* rhombohedral Sn$_3$C in #166: LDA average volume per atom 22 Å^3/atom
* hexagonal ordered Na$_{0.5}$Li$_{0.5}$O in #194: LDA electron effective mass m* 0.56 m0